DFT results

formula & symmetry & case & method & remark & substitution energy E$_{sub}$ [eV] \\
\hline
YInO3 & P63cm & Au substituting for In, 1 in 6 & r²SCAN+rVV10 & - & 4.99 \\
orthorhombic Zn$_{3}$Ga$_{2}$Ge$_{3}$N$_{8}$ & Cmm2 & lead substitutional on gallium (PbGa) (site 1 of 2), 1 out of 4 & HSE06 & doubtful: it includes the strain energy of another functional's geometry & 4.22 \\
tetragonal YAu$_{2}$Si$_{2}$ & I4/mmm & arsenic substitutional on silicon (AsSi), 1 out of 10 & LDA & doubtful: it includes the strain energy of another functional's geometry & 0.66 \\
cubic Pt$_{7}$Cu & Fm-3m & rhenium substitutional on platinum (RePt) (next to 12 Pt), 1 out of 28 & HSE06 & doubtful & -1.47 \\
monoclinic Y$_{3}$Cu$_{7}$Zn$_{2}$ & C2/m & zirconium substitutional on yttrium (ZrY) (16-fold site), 1 out of 9 & r²SCAN & - & 0.39 \\
Pt2Si & P31m & Re substituting for Pt (4-fold site), 1 in 18 & MS-PBEl & - & 2.19 \\
Ba2Zn3In2 & C2/m & Al substituting for Zn (4-fold site), 1 in 12 & r²SCAN & - & -0.07 \\
Mg4CuIn & C2/c & Li substituting for Mg (13-fold site), 1 in 16 & optB88-vdW & doubtful: it includes the strain energy of another functional's geometry & -0.22 \\
Ti6Ga2N & P4/mmm & Si substituting for Ga, 1 in 8 & PET-OMat-S (machine-learned potential) & - & -0.37 \\
CsCl-type iron monosilicide & - & germanium substitutional on iron (GeFe), 1 out of 16 & PBEsol & - & 5.04 \\
Hf2Co5B4 & Fmmm & Ru substituting for Co (site 1 of 3), 1 in 15 & r²SCAN & - & 0.44 \\
trigonal V$_{3}$Ag$_{2}$SbS$_{6}$ & P31m & phosphorus substitutional on sulfur (P$_{\mathrm{S}}$) (3-fold site), 1 out of 18 & PBEsol & - & 1.29 \\
tetragonal monostrontium ruthenate & I4/mcm & hafnium substitutional on strontium (HfSr), 1 out of 8 & PBEsol & doubtful & -0.48 \\
orthorhombic Co$_{2}$NiCuAl$_{4}$ & Amm2 & indium substitutional on aluminum (InAl) (site 1 of 2), 1 out of 16 & LDA & doubtful: it includes the strain energy of another functional's geometry & 1.68 \\
fluorite-type PtSn$_{2}$ & - & antimony substitutional on platinum (SbPt), 1 out of 8 & MACE-MPA-0 (machine-learned potential) & - & 2.45 \\
trigonal Ti$_{3}$TaGa$_{2}$N$_{2}$ & P3m1 & tungsten substitutional on titanium (WTi) (site 2 of 3), 1 out of 12 & r²SCAN+rVV10 & - & 2.41 \\
δ-Al$_{3}$Ni$_{2}$ & - & iron substitutional on nickel (FeNi), 1 out of 18 & LDA & doubtful: it includes the strain energy of another functional's geometry & 0.89 \\
AuInBi & P3m1 & Ga substituting for In (site 1 of 3), 1 in 12 & optB88-vdW & doubtful: it includes the strain energy of another functional's geometry & 0.18 \\
tetragonal InAl$_{2}$BN$_{4}$ & P-42m & scandium substitutional on indium (ScIn), 1 out of 8 & optPBE-vdW & doubtful: it includes the strain energy of another functional's geometry & -3.29 \\
orthorhombic IrPt$_{2}$Al$_{3}$ & Fmmm & germanium substitutional on aluminum (GeAl) (next to 4 Al, 2 Ir and 6 Pt), 1 out of 12 & PBEsol & - & 1.89 \\
monoclinic MgCu$_{2}$SiSTe$_{3}$ & Cm & bismuth substitutional on tellurium (BiTe) (site 1 of 2), 1 out of 12 & r²SCAN & - & 1.73 \\
rhombohedral Ag$_{2}$Cu$_{7}$ & R-3 & gold substitutional on copper (AuCu) (next to 6 Ag and 6 Cu), 1 out of 28 & HSE06 & doubtful: it includes the strain energy of another functional's geometry & -0.12 \\
PbSn3Te4 & Cmmm & As substituting for Te (next to 2 Pb and 4 Sn), 1 in 16 & SOGGA & - & 0.65 \\
tetragonal platinous sulfide & P4$_{2}$/m & boron substitutional on platinum (BPt) (site 1 of 3), 1 out of 16 & r²SCAN+rVV10 & - & 2.93 \\
cubic TiRuFeGe & F-43m & silicon substitutional on germanium (SiGe), 1 out of 8 & LDA & doubtful: it includes the strain energy of another functional's geometry & -0.79 \\
monoclinic Hf$_{2}$RuSi$_{2}$ & C2/m & manganese substitutional on ruthenium (MnRu), 1 out of 6 & HSE06 & - & 2.67 \\
monoclinic LiFeAl$_{2}$O$_{6}$ & C2/m & cobalt substitutional on iron (CoFe), 1 out of 5 & PBEsol & not the ground state; doubtful: two programs disagree under PBEsol & 1.58 \\
rhombohedral Al$_{5}$PAsSb$_{3}$ & R3m & zinc substitutional on aluminum (ZnAl) (next to 3 P and 1 Sb), 1 out of 20 & HSE06 & doubtful: it includes the strain energy of another functional's geometry & 0.86 \\
In2HfSiO7 & Cm & Pb substituting for In, 1 in 6 & PBEsol & - & 2.06 \\
cubic CoCuAl & F-43m & zinc substitutional on copper (ZnCu), 1 out of 8 & MACE-MPA-0 (machine-learned potential) & - & 0.08 \\
orthorhombic NbIr & Pmma & zinc substitutional on iridium (ZnIr) (site 1 of 2), 1 out of 12 & r²SCAN & - & 1.05 \\
Cr3Si-type Mo$_{3}$Al & - & rhenium substitutional on molybdenum (ReMo), 1 out of 24 & PBEsol & - & 0.10 \\